Computed values

Crystal & Case & Theory & Remark & Vertical transition level for charge 0 to -1 above the VBM of 4H-SiC [eV] & Lattice relaxation energy following the vertical 0 → -1 transition [eV] & Vertical transition level for charge -1 to 0 above the VBM of 4H-SiC [eV] & Lattice relaxation energy following the vertical -1 → 0 transition [eV] & Offset ΔQ of the potential energy minima in the configuration coordinate diagram, 0/-1 [amu^½ Å] \\
\hline
interstitial C near the interface of SiO$_2$ on the polar faces of 4H-SiC & 4.2 Å into the 4H-SiC from interface 1, the Si face, (0001), of 4H-SiC against SiO2, bonded to 1 C + 2 Si at charge +2, bonded to 1 C + 3 Si at charge -2 & HSE06 hybrid DFT & one site in one model; a lower state of another sort isn't counted; its depth differs with its charge; this method missed its lab check; includes rebonding & 3.17 & 0.57 & 1.84 & 0.76 & 5.0 \\